Simulation summary

formula & space group & system & measured & theory & result \\
\hline
wurtz-stannite copper zinc silicon sulfide & - & at a pressure of 10 GPa & Cu2ZnSiS4 (wurtz-stannite, Pmn21) at ambient pressure: smallest direct gap = 3.32 eV (300 K) & DSH & calculated smallest direct gap 3.579 eV \\
AgZnPO4 & I-4 & -0.8% biaxial strain in the (001) plane & - & revM06 & calculated smallest direct gap 6.382 eV; energy relative to the unstrained cell 0.327 meV/atom; mean in-plane stress, positive in tension -0.406 GPa \\